Calculated properties

| Compound | Space group | Case | Theory | Remark | Activation energy for Ru-vacancy-mediated diffusion at equilibrium under Ru-rich conditions, referenced to the most stable site [eV] | Equilibrium activation energy for diffusion by the Al vacancy mechanism, relative to its most stable site (Ru-rich limit) [eV] | Equilibrium activation energy for diffusion by the Ru vacancy mechanism, relative to its most stable site (Al-rich limit) [eV] | Activation energy for Al-vacancy-mediated diffusion at equilibrium under Al-rich conditions, referenced to the most stable site [eV] |
|---|---|---|---|---|---|---|---|---|
| RuAl | Pm-3m, cubic | silver impurity atoms dissolved, chemical-potential range limited by precipitation of the pure elements or by vacancies forming spontaneously, without other compounds as competing phases | PBEsol on r2SCAN geometries | the same calculation in r2SCAN missed its lab check; this route is in doubt | 4.07 | 7.21 | 2.82 | 10.96 |